Relaxed structures from a DFT study of these cases:
- C on O's site with added H near the interface of amorphous Al2O3 on amorphous InGaZn4O7
- C on O's site near the interface of amorphous Al2O3 on amorphous InGaZn4O7

They can include metastable forms and reference structures, such as a clean host or a free molecule. Learned potentials proposed many of the starting structures, and made any amorphous part.

A periodic cell (Al52CGa11In11O154Zn44, net moment 2 μB), relaxed in r2SCAN:
273
Lattice="11 0 0 0 11 0 0 0 25.5228" pbc="T T T"
Zn 3.566 4.396 0.047
Al 3.62 1.352 0.05
Zn 0.551 1.328 0.204
O 5.517 3.893 0.172
O 8.559 7.751 0.172
Al 10.68 4.577 0.35
Zn 2.245 6.966 0.375
Zn 10.513 7.902 0.44
Zn 5.084 8.632 0.379
Ga 6.643 0.498 0.518
O 7.004 9.729 0.581
In 7.558 5.812 0.666
O 3.203 8.84 0.791
Zn 8.614 2.301 1.429
O 2.983 5.599 1.442
O 6.001 7.195 1.431
O 3.95 1.865 1.71
O 10.417 1.548 1.831
O 6.87 1.36 2.126
O 7.75 3.977 2.063
O 10.844 4.468 2.14
O 0.862 7.599 2.089
In 7.739 8.448 2.122
In 5.693 3.188 2.278
Zn 4.454 6.514 2.386
Zn 1.343 5.696 2.58
O 8.677 6.59 2.56
Zn 2.354 8.89 2.628
Zn 10.71 10.887 2.799
O 9.532 9.354 2.957
O 1.663 10.669 3.038
Ga 3.041 0.942 3.053
Zn 0.318 2.77 3.165
O 4.85 4.865 3.321
Zn 10.47 7.669 3.525
In 8.922 4.811 3.642
O 3.784 7.902 3.622
O 6.944 9.585 3.651
O 2.145 2.42 3.798
O 4.394 10.975 3.824
Zn 6.302 0.62 3.858
O 5.485 2.503 4.384
O 1.934 5.459 4.446
Zn 5.255 8.951 4.436
Ga 8.637 10.011 4.605
O 10.176 3.355 4.7
In 3.404 3.832 4.666
O 10.273 0.158 4.791
Zn 5.72 5.738 4.83
O 0.905 8.36 4.847
O 9.931 6.298 5.031
Zn 2.591 7.296 5.073
Zn 1.01 10.304 5.208
O 7.545 5.006 5.279
O 7.663 0.435 5.363
O 6.332 7.376 5.553
Zn 4.292 0.515 5.704
In 0.354 4.816 5.739
O 8.898 8.633 5.803
Zn 9.417 1.568 5.917
Ga 8.104 6.853 5.913
O 4.63 4.648 6.089
O 2.44 0.215 6.172
In 6.437 3.23 6.184
O 5.073 9.758 6.202
O 1.807 3.551 6.619
In 10.73 7.942 6.598
O 3.248 7.734 6.828
Zn 6.645 10.795 6.922
O 5.389 1.452 7.043
Zn 1.502 1.618 6.993
O 8.191 2.473 7.148
Zn 5.336 8.149 7.227
O 0.547 6.153 7.418
O 0.757 9.5 7.447
Zn 2.808 9.598 7.428
O 10.693 1.475 7.586
O 8.713 6.874 7.732
Zn 4.659 5.108 7.968
O 6.227 4.034 8.218
Zn 2.314 6.788 8.197
O 6.755 9.612 8.442
Zn 9.696 2.866 8.546
Ga 1.938 3.792 8.48
O 5.573 6.754 8.51
Zn 4.235 1.178 8.583
Zn 0.036 10.836 8.633
O 2.535 2.079 8.846
Zn 6.99 2.348 8.792
Zn 7.278 5.618 8.855
Zn 10.215 5.717 8.934
O 3.856 10.283 8.943
O 3.058 5.105 9.051
In 8.345 8.491 9.16
O 0.367 3.99 9.385
O 8.767 4.469 9.352
O 9.501 10.14 9.687
O 2.318 7.728 9.824
O 5.685 1.403 9.938
O 8.555 2.045 10.079
Zn 5.692 10.229 10.077
O 10.385 7.162 10.223
O 1.154 10.944 10.25
O 7.485 7.072 10.423
Zn 5.459 7.258 10.358
In 2.833 9.579 10.704
Ga 8.542 0.371 10.814
In 2.138 1.67 10.956
Ga 1.037 7.25 11.028
Ga 8.411 3.687 11.119
Zn 3.432 5.112 11.08
O 4.765 8.803 11.268
Ga 5.385 2.511 11.376
O 3.657 3.168 11.408
O 6.599 3.921 11.398
Zn 0.393 4.379 11.353
Zn 10.766 9.963 11.396
O 7.161 10.358 11.357
Zn 8.942 6.942 11.74
O 3.481 0.285 11.813
O 9.601 4.948 11.835
O 1.659 5.759 12.014
C 4.896 6.055 11.959
O 1.181 8.791 12.028
O 0.706 2.643 12.127
O 9.75 0.394 12.191
O 9.405 8.641 12.643
O 8.472 2.642 12.886
Zn 6.478 5.352 12.878
Zn 4.84 7.813 13.029
Zn 7.774 9.614 13.033
O 5.621 1.655 13.119
Ga 10.189 1.957 13.11
Al 4.122 0.539 13.407
O 8.056 6.242 13.645
Zn 0.024 8.583 13.684
Zn 9.716 5.285 13.787
O 3.05 7.535 13.855
Al 2.029 6.076 13.991
Ga 7.127 2.408 14.112
Zn 1.569 2.715 14.122
Zn 4.334 3.264 14.084
O 6.403 8.364 14.131
O 2.745 4.435 14.216
O 0.249 6.68 14.224
O 3.186 1.675 14.267
O 4.26 9.993 14.331
O 0.217 1.244 14.4
O 10.575 3.737 14.39
O 6.228 4.061 14.372
O 7.231 10.69 14.604
O 1.266 9.623 14.816
Al 2.889 8.921 14.927
Al 7.619 7.331 14.991
Al 5.818 9.794 15.266
Al 0.398 -0.001 15.54
O 7.826 1.911 15.774
O 9.093 7.829 15.857
Al 8.162 0.204 15.983
O 4.37 5.697 16.009
O 1.85 6.022 15.98
O 9.74 10.429 15.955
Al 10.779 3.781 16.114
Al 2.974 4.447 16.138
Al 5.922 4.787 16.071
Al 0.212 6.725 16.052
O 4.593 3.248 16.156
O 6.841 6.392 16.238
O 1.512 3.262 16.258
O 5.342 0.172 16.562
O 10.132 5.428 16.595
O 3.216 8.427 16.579
O 6.404 8.923 16.708
O 0.938 0.531 17.047
O 7.413 4.172 17.004
Al 9.767 8.98 16.98
Al 4.848 1.793 17.112
O 0.367 8.208 17.069
O 9.869 2.872 17.25
Al 3.526 6.497 17.403
Al 1.632 2.001 17.526
Al 7.975 2.545 17.534
Al 8.572 5.387 17.547
O 7.758 0.036 17.73
Al 6.438 7.472 17.8
Al 1.958 8.669 17.822
O 3.298 1.542 17.947
O 3.079 4.735 17.93
Al 6.101 10.261 17.987
O 6.176 2.343 18.208
O 5.041 6.562 18.434
O 7.8 6.616 18.578
O 2.443 7.212 18.627
O 9.496 9.441 18.677
O 2.236 10.044 18.847
O 1.107 2.939 18.927
O 8.795 1.917 19.109
Al 10.213 3.084 19.107
O 9.192 4.59 19.101
O 5.99 8.831 19.084
Al 8.954 0.154 19.248
O 5.103 0.145 19.334
Al 3.342 0.355 19.262
Al 2.516 4.186 19.481
Al 5.752 3.102 19.724
O 3.95 3.108 20.107
O 6.465 4.696 20.058
O 1.144 5.299 20.068
Al 5.2 5.935 20.079
Al 10.014 8.508 20.072
Al 8.195 5.63 20.157
O 0.74 8.415 20.158
O 10.686 0.261 20.269
Al 2.034 6.967 20.334
Al 1.194 10.148 20.428
O 9.354 6.995 20.479
O 3.578 5.584 20.639
Al 5.046 8.649 20.575
O 7.765 10.812 20.562
O 2.457 0.428 20.801
Al 6.114 0.35 20.873
O 10.541 3.038 20.948
O 3.316 8.342 20.986
O 5.915 2.075 21.156
O 5.861 7.161 21.193
Al 0.576 4.373 21.427
Al 10.749 1.438 21.676
O 9.529 9.193 21.653
O 5.304 9.989 21.669
Al 4.263 2.634 21.85
O 8.371 5.552 22.032
O 2.191 3.765 22.051
O 1.835 6.642 22.145
Al 9.033 7.299 22.199
Al 8.412 10.488 22.234
O 0.958 10.071 22.371
O 9.239 1.134 22.532
Al 3.288 5.338 22.512
Al 2.355 0.322 22.593
O 3.968 1.151 22.78
O 4.717 4.086 22.818
Al 2.976 8.072 22.757
O 1.071 1.619 22.944
O 6.842 0.324 23.002
O 10.789 4.817 22.97
O 7.634 7.943 23.009
Al 5.977 7.22 23.086
O 4.213 6.83 23.167
Al 8.957 4.582 23.345
O 10.438 7.496 23.288
O 7.553 3.38 23.402
Al 10.62 9.313 23.383
Al 5.072 10.567 23.395
O 3.262 9.848 23.5
Al 7.902 1.662 23.559
Al 0.822 6.357 23.666
Al 1.647 3.266 23.78
O 8.967 9.951 23.904
Al 6.04 4.218 24.004
O 2.281 5.093 24.096
O 5.755 8.868 24.1
O 6.537 5.881 24.212
O 1.94 7.867 24.235
Al 7.702 8.891 24.56
O 3.026 2.74 24.764
Al 2.121 9.571 25.021
O 5.048 0.414 25.093
O 0.396 3.159 25.112
O 9.072 4.731 25.129
O 0.297 9.541 25.098
O 8.016 1.476 25.285
O 0.342 6.144 25.434
O 2.176 0.322 25.514

A periodic cell (Al52CGa11In11O154Zn44, charge +1, net moment 1 μB), relaxed in r2SCAN:
273
Lattice="11 0 0 0 11 0 0 0 25.5228" pbc="T T T"
Al 3.631 1.355 0.029
Zn 3.586 4.388 0.045
O 5.523 3.87 0.149
Zn 0.564 1.333 0.19
O 8.573 7.761 0.176
Al 10.685 4.578 0.342
Zn 2.283 6.94 0.324
Zn 10.524 7.895 0.441
Zn 5.096 8.632 0.383
Ga 6.652 0.492 0.521
O 7.012 9.724 0.594
In 7.567 5.818 0.662
O 3.207 8.831 0.77
Zn 8.628 2.3 1.406
O 2.994 5.598 1.432
O 6.002 7.205 1.436
O 3.973 1.863 1.69
O 10.428 1.546 1.815
O 7.758 3.964 2.038
O 6.891 1.35 2.13
O 10.848 4.459 2.131
O 0.859 7.602 2.098
In 7.745 8.444 2.142
In 5.715 3.17 2.257
Zn 4.464 6.503 2.382
O 8.649 6.567 2.535
Zn 1.346 5.692 2.553
Zn 2.359 8.88 2.584
Zn 10.668 10.886 2.763
Ga 3.069 0.949 3.023
O 9.541 9.333 3.013
O 1.672 10.679 3.003
Zn 0.335 2.762 3.168
O 4.86 4.831 3.291
Zn 10.514 7.677 3.542
In 8.957 4.793 3.603
O 3.787 7.91 3.605
O 6.975 9.619 3.671
O 2.166 2.398 3.812
O 4.414 10.97 3.818
Zn 6.375 0.629 3.882
Zn 5.228 9.036 4.346
O 5.516 2.463 4.407
O 1.928 5.464 4.43
O 10.206 3.36 4.703
In 3.406 3.851 4.66
Zn 5.811 5.695 4.745
Ga 8.673 9.998 4.67
O 10.3 0.179 4.79
O 0.961 8.454 4.866
O 9.95 6.349 4.989
Zn 2.587 7.277 5.032
Zn 1.128 10.417 5.011
O 7.597 4.967 5.26
O 6.441 7.37 5.391
O 7.67 0.375 5.473
Zn 4.335 0.57 5.674
In 0.353 4.844 5.75
Zn 9.429 1.575 5.923
Ga 8.2 6.836 5.872
O 8.954 8.68 5.955
O 4.668 4.679 6.053
O 2.465 0.225 6.185
In 6.472 3.238 6.166
O 5.007 9.707 6.223
O 1.831 3.562 6.636
In 10.872 8.07 6.625
O 3.219 7.687 6.808
Zn 1.479 1.645 6.937
Zn 5.245 7.899 6.9
Zn 6.601 10.649 6.973
O 5.434 1.394 7.081
O 8.23 2.512 7.149
O 0.573 6.209 7.415
Zn 2.94 9.608 7.35
O 10.703 1.471 7.608
O 8.698 6.759 7.704
O 0.929 9.402 7.798
Zn 4.62 5.066 7.954
O 6.205 4.027 8.202
Zn 2.305 6.846 8.265
O 5.574 6.73 8.364
Zn 4.191 1.285 8.532
Ga 1.925 3.808 8.494
Zn 9.693 2.869 8.567
O 6.77 9.527 8.612
Zn 7.016 2.368 8.749
Zn 0.06 10.887 8.677
Zn 7.27 5.624 8.784
O 2.524 2.107 8.93
Zn 10.2 5.708 8.872
In 8.613 8.473 9.021
O 3.926 10.288 9.024
O 3.047 5.125 9.077
O 0.337 4.012 9.369
O 8.737 4.469 9.372
O 9.481 10.218 9.742
Zn 5.853 7.956 9.771
O 5.635 1.563 9.932
O 2.476 7.692 9.977
Zn 5.664 10.56 10.02
O 8.471 2.057 10.128
O 10.42 7.194 10.149
O 7.572 7.168 10.299
O 1.089 0.085 10.371
In 2.632 9.67 10.597
Ga 8.426 0.372 10.857
Ga 1.028 7.261 11.04
In 2.215 1.74 11.057
Ga 8.365 3.755 11.118
Zn 3.441 5.25 11.088
Zn 0.351 4.387 11.323
Ga 5.395 2.639 11.398
O 6.547 4.101 11.438
O 6.974 10.394 11.407
O 3.674 3.284 11.501
Zn 10.679 10.041 11.466
O 5.106 7.63 11.588
O 3.608 0.169 11.733
Zn 8.922 6.96 11.691
O 9.58 5.015 11.821
C 4.79 6.486 11.949
O 1.602 5.764 12.037
O 1.099 8.827 12.01
O 0.669 2.662 12.127
O 9.588 0.403 12.274
O 9.307 8.647 12.634
O 8.45 2.747 12.879
Zn 6.399 5.41 12.929
Zn 7.64 9.538 13.03
O 5.639 1.676 13.091
Ga 10.144 1.984 13.104
Al 4.171 0.495 13.365
O 8.028 6.258 13.658
Zn 10.925 8.581 13.681
Zn 9.65 5.253 13.777
O 2.973 7.455 13.893
Al 1.876 6.038 13.98
O 3.151 1.667 14.084
Ga 7.121 2.431 14.101
Zn 1.527 2.706 14.12
Zn 4.301 3.244 14.067
O 2.731 4.448 14.208
O 0.15 6.688 14.211
Zn 4.801 6.858 14.235
O 6.28 8.226 14.311
O 0.183 1.232 14.369
O 10.562 3.738 14.392
O 6.197 4.056 14.391
O 4.216 10.006 14.359
O 7.158 10.596 14.601
O 1.212 9.605 14.776
Al 2.84 8.925 14.872
Al 7.647 7.302 15.051
Al 5.753 9.736 15.32
Al 0.354 10.985 15.509
O 7.807 1.871 15.728
O 4.395 5.77 15.91
O 1.75 5.975 15.943
O 9.146 7.783 15.887
O 9.7 10.4 15.927
Al 8.111 0.159 15.951
Al 0.11 6.733 16.047
Al 10.75 3.764 16.122
Al 2.892 4.458 16.107
Al 5.942 4.72 16.112
O 1.495 3.225 16.234
O 4.559 3.27 16.161
O 6.875 6.337 16.291
O 3.209 8.394 16.53
O 5.324 0.153 16.589
O 10.086 5.393 16.6
O 6.467 8.935 16.769
O 0.929 0.492 17.011
O 7.417 4.104 17.014
Al 9.775 8.987 16.998
Al 4.828 1.79 17.12
O 0.371 8.212 17.068
O 9.864 2.811 17.245
Al 3.543 6.529 17.411
Al 1.606 1.964 17.514
Al 7.97 2.458 17.541
Al 8.536 5.358 17.562
O 7.761 0.105 17.724
Al 1.959 8.68 17.806
O 3.279 1.532 17.936
O 3.098 4.777 17.869
Al 6.464 7.49 17.86
Al 6.114 10.285 18.033
O 6.154 2.334 18.202
O 5.063 6.533 18.406
O 7.809 6.608 18.607
O 2.463 7.232 18.618
O 9.47 9.443 18.679
O 2.25 10.05 18.833
O 1.11 2.955 18.886
O 8.786 1.927 19.145
Al 10.209 3.08 19.108
O 9.198 4.583 19.101
O 5.969 8.831 19.106
Al 8.963 0.165 19.272
Al 3.35 0.358 19.269
O 5.109 0.159 19.36
Al 2.527 4.201 19.434
Al 5.754 3.1 19.726
O 1.164 5.298 20.043
O 3.945 3.125 20.07
O 6.475 4.693 20.051
Al 5.216 5.933 20.081
O 0.742 8.419 20.133
Al 10.014 8.505 20.071
Al 8.217 5.618 20.175
O 10.688 0.262 20.255
Al 2.041 6.973 20.327
Al 1.198 10.146 20.424
O 9.378 6.984 20.486
O 3.585 5.599 20.616
Al 5.035 8.653 20.599
O 7.753 10.807 20.557
O 2.45 0.435 20.795
Al 6.115 0.366 20.926
O 10.572 3.035 20.935
O 3.303 8.352 20.981
O 5.893 2.094 21.162
O 5.86 7.163 21.193
Al 0.607 4.372 21.413
O 9.529 9.194 21.645
Al 10.756 1.437 21.674
O 5.29 9.99 21.682
Al 4.224 2.659 21.841
O 2.222 3.756 22.043
O 8.376 5.551 22.036
O 1.835 6.636 22.131
Al 9.036 7.3 22.202
Al 8.413 10.485 22.229
O 0.955 10.074 22.361
O 9.24 1.133 22.516
Al 3.3 5.35 22.507
Al 2.354 0.328 22.591
O 3.96 1.164 22.774
O 4.723 4.106 22.8
Al 2.969 8.082 22.751
O 1.072 1.623 22.941
O 6.836 0.337 22.968
O 10.808 4.812 22.952
O 7.637 7.946 23.009
Al 5.979 7.226 23.094
O 4.211 6.848 23.159
Al 8.973 4.575 23.339
O 10.44 7.499 23.287
O 7.564 3.382 23.39
Al 10.621 9.317 23.386
Al 5.067 10.563 23.404
Al 7.904 1.665 23.548
O 3.258 9.853 23.495
Al 0.82 6.357 23.655
Al 1.65 3.274 23.776
O 8.965 9.957 23.898
Al 6.048 4.219 23.99
O 2.29 5.102 24.087
O 5.762 8.875 24.103
O 6.53 5.886 24.215
O 1.93 7.874 24.218
Al 7.71 8.891 24.567
O 3.026 2.744 24.756
Al 2.12 9.574 25.015
O 5.06 0.412 25.085
O 0.399 3.162 25.101
O 9.083 4.74 25.115
O 0.299 9.547 25.098
O 8.014 1.467 25.271
O 0.356 6.144 25.43
O 2.188 0.324 25.508

A periodic cell (Al52CGa11In11O154Zn44, charge +2), relaxed in r2SCAN:
273
Lattice="11 0 0 0 11 0 0 0 25.5228" pbc="T T T"
O 2.197 0.305 0.034
Al 3.633 1.342 0.054
Zn 3.606 4.349 0.07
Zn 0.571 1.326 0.179
O 5.541 3.861 0.162
Zn 2.391 6.847 0.182
O 8.584 7.764 0.187
Al 10.693 4.585 0.341
Zn 10.551 7.896 0.448
Zn 5.105 8.637 0.382
Ga 6.662 0.495 0.523
O 7.014 9.726 0.596
In 7.58 5.833 0.665
O 3.209 8.787 0.751
Zn 8.641 2.312 1.396
O 3.007 5.595 1.436
O 6.016 7.211 1.446
O 3.97 1.879 1.713
O 10.445 1.565 1.826
O 6.903 1.353 2.137
O 7.785 3.975 2.056
O 10.857 4.473 2.134
O 0.818 7.622 2.13
In 7.753 8.46 2.143
In 5.744 3.176 2.257
Zn 4.468 6.521 2.377
Zn 1.342 5.739 2.518
Zn 2.342 8.867 2.54
O 8.66 6.592 2.57
Zn 10.665 10.903 2.761
Ga 3.067 0.951 3.037
O 9.533 9.365 3.027
O 1.674 10.677 3.008
Zn 0.349 2.789 3.167
O 4.885 4.848 3.282
In 8.976 4.809 3.623
Zn 10.48 7.687 3.56
O 3.783 7.927 3.595
O 6.969 9.633 3.672
O 4.415 10.99 3.84
Zn 6.371 0.642 3.894
O 2.172 2.398 3.857
Zn 5.224 9.047 4.342
O 5.537 2.488 4.405
O 1.941 5.466 4.413
In 3.438 3.872 4.624
O 10.248 3.395 4.719
Zn 5.833 5.704 4.742
Ga 8.656 10.014 4.672
O 10.297 0.202 4.804
O 0.945 8.449 4.89
O 9.954 6.351 5.019
Zn 2.58 7.29 5.01
Zn 1.117 10.395 4.99
O 7.61 4.976 5.279
O 6.45 7.374 5.406
O 7.652 0.37 5.509
Zn 4.331 0.554 5.702
In 0.388 4.87 5.754
Ga 8.206 6.855 5.896
O 8.964 8.691 5.933
Zn 9.405 1.538 5.967
O 4.667 4.691 6.045
O 2.443 0.227 6.165
In 6.472 3.25 6.175
O 5.018 9.703 6.219
In 10.856 8.086 6.648
O 1.828 3.567 6.68
Zn 1.415 1.679 6.751
O 3.206 7.686 6.79
Zn 5.228 7.898 6.898
Zn 6.576 10.649 7.031
O 5.405 1.411 7.093
O 8.241 2.527 7.156
Zn 2.907 9.6 7.34
O 0.568 6.226 7.405
O 10.736 1.494 7.623
O 8.73 6.84 7.728
O 0.909 9.424 7.817
Zn 4.63 5.08 7.951
O 6.226 4.063 8.191
Zn 2.313 6.807 8.238
O 5.566 6.759 8.38
Zn 4.171 1.263 8.56
Zn 9.716 2.908 8.569
Ga 1.937 3.733 8.554
O 6.79 9.579 8.684
Zn 0.168 10.958 8.739
Zn 7.03 2.402 8.752
Zn 7.263 5.673 8.821
Zn 10.201 5.743 8.878
O 3.909 10.266 8.948
O 2.575 2.116 9.125
O 3.048 5.106 9.055
In 8.634 8.514 9.107
O 0.328 4.049 9.356
O 8.737 4.513 9.367
Zn 5.865 8.046 9.748
O 9.566 10.257 9.741
O 5.665 1.611 9.933
O 2.448 7.659 9.944
O 8.526 2.103 10.105
O 10.396 7.236 10.143
Zn 5.566 10.622 10.222
O 7.558 7.189 10.315
O 1.166 0.112 10.48
In 2.658 9.63 10.549
Ga 8.475 0.413 10.789
Zn 3.442 5.323 11.04
Ga 1.006 7.272 11.032
Ga 8.386 3.793 11.118
In 2.278 1.748 11.274
Zn 0.337 4.399 11.321
Ga 5.439 2.712 11.37
O 6.576 4.163 11.42
O 7.068 10.432 11.395
Zn 10.737 10.078 11.531
O 3.746 3.387 11.569
O 5.109 7.679 11.571
O 3.976 10.906 11.577
Zn 8.869 6.98 11.74
O 9.579 5.049 11.844
C 4.795 6.532 11.91
O 1.597 5.775 12.018
O 1.143 8.82 12.016
O 0.569 2.675 12.112
O 9.534 0.377 12.314
O 9.384 8.65 12.645
O 8.389 2.725 12.842
Zn 6.375 5.443 12.93
Zn 7.93 9.83 13.036
O 5.588 1.718 13.111
Ga 10.087 2.004 13.129
Al 4.231 0.406 13.238
O 2.919 1.548 13.418
O 8.014 6.307 13.649
Zn 10.974 8.517 13.708
Zn 9.627 5.273 13.81
Zn 4.184 3.186 13.872
O 2.97 7.44 13.901
Al 1.893 6.015 13.971
Ga 7.093 2.461 14.117
Zn 1.452 2.678 14.142
O 2.64 4.386 14.184
O 0.185 6.626 14.262
Zn 4.783 6.84 14.254
O 0.139 1.208 14.37
O 10.437 3.693 14.419
O 6.202 4.078 14.411
O 6.178 8.197 14.393
O 4.189 10.054 14.385
O 7.147 10.585 14.606
O 1.208 9.591 14.78
Al 2.843 8.925 14.874
Al 7.639 7.372 15.04
Al 5.742 9.713 15.338
Al 0.325 10.957 15.508
O 7.78 1.866 15.72
O 4.269 2.98 15.895
O 4.432 5.633 15.899
O 9.162 7.784 15.858
O 9.672 10.391 15.937
Al 8.086 0.155 15.972
O 1.853 5.961 15.997
Al 10.687 3.711 16.142
Al 2.918 4.323 16.079
Al 6.071 4.822 16.065
Al 0.194 6.683 16.1
O 1.431 3.174 16.216
O 6.913 6.388 16.294
O 3.232 8.383 16.518
O 5.303 0.108 16.602
O 10.128 5.371 16.639
O 6.578 8.975 16.791
O 0.927 0.451 17.002
O 7.451 4.12 17.004
Al 9.777 8.964 16.994
Al 4.746 1.744 17.059
O 0.385 8.194 17.076
O 9.821 2.762 17.278
Al 3.502 6.433 17.368
Al 1.57 1.929 17.528
Al 7.925 2.43 17.551
Al 8.569 5.366 17.594
O 7.744 0.192 17.744
Al 1.99 8.653 17.808
O 3.138 4.66 17.851
Al 6.46 7.504 17.861
O 3.242 1.509 17.96
O 6.055 2.398 18.11
Al 6.121 10.298 18.051
O 5.049 6.519 18.361
O 7.795 6.607 18.617
O 2.455 7.174 18.594
O 9.45 9.449 18.669
O 2.274 10.02 18.841
O 1.073 2.935 18.884
Al 10.174 3.07 19.138
O 9.202 4.593 19.126
O 5.922 8.829 19.091
O 8.723 1.955 19.203
Al 8.956 0.184 19.288
Al 3.358 0.343 19.284
O 5.124 0.181 19.368
Al 2.508 4.152 19.422
Al 5.713 3.096 19.69
O 6.452 4.683 20.031
O 1.166 5.269 20.033
Al 5.203 5.935 20.048
O 3.916 3.101 20.093
O 0.733 8.404 20.117
Al 10.002 8.505 20.062
O 10.684 0.265 20.247
Al 8.192 5.617 20.187
Al 2.04 6.944 20.312
Al 1.198 10.129 20.418
O 9.363 6.986 20.487
O 3.583 5.594 20.614
Al 5.021 8.649 20.601
O 7.746 10.787 20.561
O 2.442 0.423 20.796
Al 6.118 0.37 20.941
O 10.572 3.029 20.958
O 3.287 8.345 20.97
O 5.903 2.104 21.14
O 5.85 7.157 21.18
Al 0.603 4.375 21.422
O 9.531 9.193 21.645
Al 10.763 1.426 21.683
O 5.282 9.986 21.684
Al 4.252 2.65 21.847
O 8.359 5.555 22.044
O 2.206 3.768 22.072
O 1.823 6.619 22.124
Al 9.027 7.305 22.199
Al 8.41 10.478 22.23
O 0.952 10.067 22.354
O 9.243 1.123 22.518
Al 3.299 5.346 22.504
Al 2.359 0.32 22.586
Al 2.952 8.085 22.733
O 3.969 1.157 22.772
O 4.723 4.101 22.814
O 6.83 0.346 22.964
O 1.079 1.609 22.959
O 10.798 4.826 22.958
O 7.629 7.947 23.009
Al 5.972 7.227 23.088
O 4.2 6.858 23.16
Al 8.969 4.581 23.342
O 10.422 7.502 23.294
O 7.568 3.383 23.4
Al 10.617 9.318 23.384
Al 5.064 10.564 23.406
Al 7.91 1.664 23.546
O 3.252 9.857 23.499
Al 0.794 6.361 23.641
Al 1.659 3.265 23.786
O 8.959 9.956 23.9
Al 6.054 4.221 23.995
O 2.312 5.115 24.113
O 5.763 8.88 24.105
O 6.52 5.893 24.228
O 1.907 7.884 24.192
Al 7.712 8.886 24.568
O 3.026 2.726 24.771
Al 2.118 9.565 25.017
O 5.063 0.411 25.1
O 0.402 3.162 25.106
O 9.086 4.746 25.124
O 0.297 9.558 25.099
O 8.024 1.468 25.274
O 0.374 6.147 25.434
